Li4Cu2Mn3F18 in C2
functional: r2SCAN meta-GGA
highest spin moment of any atom: 3.730 μB

tetragonal AlPbS2F in P4/mmm, applied [001]–[100] shear of +4.5%
functional: PBE+D3
theoretical minimum vertical band gap: 0.713 eV

Ti2Nb3N5 in P-6m2, +1.6% biaxial strain in the (0001) plane
functional: GGA-PBE
D(E) averaged from about 0.2 eV below to about 0.2 eV above EF: 0.499 states/eV per atom
energy relative to the unstrained structure: 11.16 meV atom⁻¹
direction-averaged in-plane stress σip (positive for tension): 10.21 GPa

rhombohedral Ti6HfC7 in R-3m, pressure: 4 GPa
functional: GGA-PBE
volumetric strain: -1.567 %